Computed values

DLPNO-CCSD(T)/CBS//B3LYP-D4 plus ωB97M-V/SMD solvation run on aqueous cleavage of the Si-O bond of Si(OH)3-OCH3 (a cluster model of deposited SiO2) by HF, associative alternative to the lowest reaction path identified, at 1 M etchant with 3 more explicit waters (remark: this method missed its lab check) finished: free energy of activation ΔG_act (25 °C, max. rise from reactants or any prior minimum) = 89.1 kJ mol⁻¹
r2SCAN-D4/SMD//B3LYP-D4 run on aqueous reaction of HCl with Zr(OH)3-NH2 (a model cluster for the oxidised surface of zirconium nitride) that breaks the Zr–N bond, extra explicit H2O: 3, etchant: 1 mol/L, preassociated, pathway: metal binds incoming ligand first (remark: this method missed its lab check; the metal has fewer neighbors than in many solids, so may react far more easily than its film; the metal may hold too few waters; ωB97M-V's barriers on metals are below measured ones) finished: free energy of activation ΔG_act (25 °C, max. rise from reactants or any prior minimum) = 53.7 kJ mol⁻¹, base-10 logarithm of the per-bond Eyring rate in s⁻¹ at 25 °C and a pre-associated etchant concentration of 1 mol L⁻¹ = 3.4
ωB97M-V/C-PCM//B3LYP-D4 run on aqueous cleavage of the Si-O bond of Si(OH)2-O in the ring Si(OH)2O(SiH2O)4 (a cluster model of SiO2) by water (helped by H3PO4), associative alternative to the lowest reaction path identified, at 1 M etchant with 3 more explicit waters (remark: this method missed its lab check) finished: free energy of activation ΔG_act (25 °C, max. rise from reactants or any prior minimum) = 96.6 kJ mol⁻¹
PBE0-D3(BJ)/SMD//B3LYP-D4 run on Hf–N bond cleavage in Hf(OH)3-NH2 (a cluster model of the oxidized hafnium nitride surface) by F⁻ in aqueous solution, explicit solvation by 3 further H2O, 1 mol dm⁻³ etchant, mechanism in which the metal first coordinates the new ligand (remark: this method missed its lab check; the metal has fewer neighbors than in many solids, so may react far more easily than its film; the metal may hold too few waters; ωB97M-V's barriers on metals are below measured ones) finished: free energy of activation ΔG_act (25 °C, max. rise from reactants or any prior minimum) = 42.1 kJ mol⁻¹, log10 of the per-bond transition state theory rate in s⁻¹ at 25 °C in 1 M etchant = 5.4
PBE0-D3(BJ)/SMD//B3LYP-D4 run on HF-induced Si–O scission of Si(NH2)(OH)2-OSiH3 (SiON cluster model) in water, associative alternative to the lowest reaction path identified, at 1 M etchant with 3 more explicit waters (remark: this method missed its lab check) finished: free energy of activation ΔG_act (25 °C, max. rise from reactants or any prior minimum) = 80.3 kJ mol⁻¹
r2SCAN-D4/SMD//B3LYP-D4 run on the aqueous cleavage of the Si-H bond of SiF3-H by water, 3 further explicit waters, in pure water, associative path (remark: this method missed its lab check) finished: free energy of activation ΔG_act (25 °C, max. rise from reactants or any prior minimum) = 40.9 kJ mol⁻¹, log₁₀(k_TST/s⁻¹) per bond (pure H₂O, 25 °C) = 5.6
PBE0-D3(BJ)/SMD//B3LYP-D4 run on aqueous cleavage of the Ge-O bond of GeH2(SiH3)-OH (a cluster model of SiGe) by OH⁻, with 3 extra explicit water molecules and 1 M etchant, via an associative route (remark: this method missed its lab check) finished: free energy of activation ΔG_act (25 °C, max. rise from reactants or any prior minimum) = 40.8 kJ mol⁻¹, log10 of the per-bond transition state theory rate in s⁻¹ at 25 °C in 1 M etchant = 5.6
LC-ωPBE-D3(BJ)/SMD//B3LYP-D4 run on Ge–H cleavage of Ge(GeH3)F2-H by HF2⁻ (germanium cluster model, aqueous), with 3 extra explicit water molecules and 1 M etchant, via an associative route (remark: this method missed its lab check; ωB97M-V's barriers for Ge and SiGe are far above those from measured etch rates) finished: free energy of activation ΔG_act (25 °C, max. rise from reactants or any prior minimum) = 118.8 kJ mol⁻¹, log10 of the per-bond transition state theory rate in s⁻¹ at 25 °C in 1 M etchant = -8.0
r2SCAN-D4/SMD//B3LYP-D4 run on Ge-Ge bond breaking by HF in aqueous germanium etching (cluster model Ge(OH)3-GeH3), with 3 extra explicit water molecules and 1 M etchant, via an associative route (remark: this method missed its lab check; ωB97M-V's barriers for Ge and SiGe are far above those from measured etch rates) finished: free energy of activation ΔG_act (25 °C, max. rise from reactants or any prior minimum) = 145.8 kJ mol⁻¹, log10 of the per-bond transition state theory rate in s⁻¹ at 25 °C in 1 M etchant = -12.7
LC-ωPBE-D3(BJ)/SMD//B3LYP-D4 run on Si–N bond cleavage in the silicon nitride cluster model Si(NH2)3-NH2 by HF with H3PO4 in aqueous solution, explicit solvation by 3 extra waters, 1 molar etchant in preassociated form, associative channel (remark: this method missed its lab check; ωB97M-V's Si-N barriers are far below those from measured etch rates) finished: ΔG‡ at 25 °C (maximum rise in G from the reactants or any prior on- or off-path minimum) = 115.2 kJ mol⁻¹, base-10 logarithm of the per-bond Eyring rate in s⁻¹ at 25 °C and a pre-associated etchant concentration of 1 mol L⁻¹ = -7.4
LC-ωPBE-D3(BJ)/SMD//B3LYP-D4 run on V–O bond scission in VO(OH)2-OVO(OH)2, a molecular model of V2O5, via acidic hydrolysis with H3O⁺ in water, hydrolysis reaction, 3 additional explicit waters, etchant concentration 1 mol/L (remark: this method missed its lab check; probably too high, as the hydronium must stay beside the bond; the metal has fewer neighbors than in many solids, so may react far more easily than its film; the metal may hold too few waters; ωB97M-V's barriers on metals are below measured ones; forms with a further bridge, which can be much lower, were left out) finished: free energy of activation ΔG_act (25 °C, max. rise from reactants or any prior minimum) = 68.6 kJ mol⁻¹, log10 of the per-bond transition state theory rate in s⁻¹ at 25 °C in 1 M etchant = 0.8
r2SCAN-D4/SMD//B3LYP-D4 run on aqueous cleavage of the P-O bond of PO(OH)2-OSi(OH)3 (a cluster model of phosphosilicate glass) by F⁻, with 3 extra explicit water molecules and 1 M etchant, via an associative route (remark: this method missed its lab check) finished: free energy of activation ΔG_act (25 °C, max. rise from reactants or any prior minimum) = 110.0 kJ mol⁻¹, log10 of the per-bond transition state theory rate in s⁻¹ at 25 °C in 1 M etchant = -6.5